First-principles data

Calculations on CuIn5S4Se4 (No. 216) with r2SCAN yield a ρ_calc of 5.36 g cm⁻³, a decomposition energy (negative if stable) of 30 meV/atom and an atomisation energy per atom of 3.36 eV per atom. With r2SCAN, we obtain for C2Nb2Zr (No. 166) a ρ_calc of 7.29 g cm⁻³, an atomisation energy per atom of 7.51 eV per atom and a DOS at EF of 0.227 per eV per atom. Calculations on La4Si2I (R-3m) with r²SCAN+rVV10 yield a ρ_calc of 5.11 g cm⁻³, a decomposition energy (negative if stable) of 99 meV/atom, an atomisation energy per atom of 4.84 eV per atom and a DOS at EF of 0.40 per eV per atom. With r2SCAN, we obtain for hafnon (hafnium orthosilicate) a ρ_calc of 6.95 g cm⁻³, a decomposition energy (negative if stable) of -40 meV/atom and an atomisation energy per atom of 7.18 eV per atom. Measurements on it find a density of 6.97 g/cm³ (hafnon (zircon type)). With r2SCAN, we obtain for Cr47SnC48 (P-62m) a ρ_calc of 6.55 g cm⁻³, a decomposition energy (negative if stable) of 150 meV/atom, an atomisation energy per atom of 5.40 eV per atom and a DOS at EF of 0.34 per eV per atom. Calculations on Mo15Se19Tl3 (No. 11) with r2SCAN yield a ρ_calc of 6.93 g cm⁻³, a decomposition energy (negative if stable) of 39 meV/atom, an atomisation energy per atom of 4.35 eV per atom and a DOS at EF of 0.36 per eV per atom. With r2SCAN, we obtain for Ba5O4 (No. 87) a ρ_calc of 5.69 g cm⁻³, a decomposition energy (negative if stable) of 73 meV/atom, an atomisation energy per atom of 4.78 eV per atom and a DOS at EF of 0.32 per eV per atom. Calculations on NbO2Sc (No. 11) with r2SCAN yield a ρ_calc of 5.16 g cm⁻³, a decomposition energy (negative if stable) of 202 meV/atom, an atomisation energy per atom of 6.80 eV per atom and a DOS at EF of 0.14 per eV per atom. With r2SCAN, we obtain for Na2MgSi2O6 (Fdd2) a ρ_calc of 2.60 g cm⁻³, a decomposition energy (negative if stable) of 9 meV/atom and an atomisation energy per atom of 5.53 eV per atom. Calculations on C4NiSc3 (No. 71) with r2SCAN yield a ρ_calc of 4.52 g cm⁻³, a decomposition energy (negative if stable) of -11 meV/atom, an atomisation energy per atom of 6.44 eV per atom and a DOS at EF of 0.21 per eV per atom. With r2SCAN, we obtain for La3Ga (Pm-3m) a ρ_calc of 6.72 g cm⁻³, a decomposition energy (negative if stable) of 72 meV/atom, an atomisation energy per atom of 3.97 eV per atom and a DOS at EF of 1.40 per eV per atom. With r2SCAN, we obtain for GeSe12Si2Zn6 (No. 121) a ρ_calc of 4.80 g cm⁻³, a decomposition energy (negative if stable) of 12 meV/atom and an atomisation energy per atom of 3.16 eV per atom. Calculations on Sr5Si2N6 (P212121) with r2SCAN yield a ρ_calc of 4.51 g cm⁻³, a decomposition energy (negative if stable) of 18 meV/atom and an atomisation energy per atom of 4.80 eV per atom. With r²SCAN+rVV10, we obtain for SbTl4 (No. 124) a ρ_calc of 10.20 g cm⁻³, a decomposition energy (negative if stable) of 72 meV/atom, an atomisation energy per atom of 2.40 eV per atom and a DOS at EF of 0.58 per eV per atom. Calculations on CaH (calcium monohydride) (No. 129) with r²SCAN+rVV10 yield a ρ_calc of 1.64 g cm⁻³, a decomposition energy (negative if stable) of 27 meV/atom, an atomisation energy per atom of 2.77 eV per atom and a DOS at EF of 0.46 per eV per atom. Calculations on N3PbY4 (No. 194) with r2SCAN yield a ρ_calc of 7.03 g cm⁻³, a decomposition energy (negative if stable) of 17 meV/atom, an atomisation energy per atom of 5.83 eV per atom and a DOS at EF of 0.16 per eV per atom. With r2SCAN, we obtain for AsLiPd6 (No. 139) a ρ_calc of 10.48 g cm⁻³, a decomposition energy (negative if stable) of 8 meV/atom, an atomisation energy per atom of 3.98 eV per atom and a DOS at EF of 0.60 per eV per atom. With r2SCAN, we obtain for Hf2MnCo5B2 (P4/mbm) a ρ_calc of 10.66 g cm⁻³, a decomposition energy (negative if stable) of 0 meV/atom, an atomisation energy per atom of 5.67 eV per atom and a DOS at EF of 0.27 per eV per atom. Calculations on I6Na2Nb (No. 148) with r²SCAN+rVV10 yield a ρ_calc of 4.55 g cm⁻³, a decomposition energy (negative if stable) of 35 meV/atom and an atomisation energy per atom of 2.91 eV per atom. With HSEsol, we obtain for Be8GeSb15Si8 (No. 5) a ρ_calc of 4.85 g cm⁻³ and a decomposition energy (negative if stable) of 54 meV/atom. With r2SCAN, we obtain for Sc2ZnGa5 (P4/mmm) a ρ_calc of 6.30 g cm⁻³, a decomposition energy (negative if stable) of -6 meV/atom, an atomisation energy per atom of 3.48 eV per atom and a DOS at EF of 0.30 per eV per atom. Calculations on A-type Pr2O3 (P-3m1) with r2SCAN yield a ρ_calc of 6.85 g cm⁻³ and a decomposition energy (negative if stable) of -439 meV/atom. Measurements on Pr2O3 (P-3m1) find a density of 7.07 g/cm³ (hexagonal). Calculations on Ta3W13 (No. 38) with r2SCAN yield a ρ_calc of 18.78 g cm⁻³, a decomposition energy (negative if stable) of 11 meV/atom, an atomisation energy per atom of 8.04 eV per atom and a DOS at EF of 0.34 per eV per atom. Calculations on O4TiV (No. 13) with r²SCAN+U yield a ρ_calc of 4.49 g cm⁻³.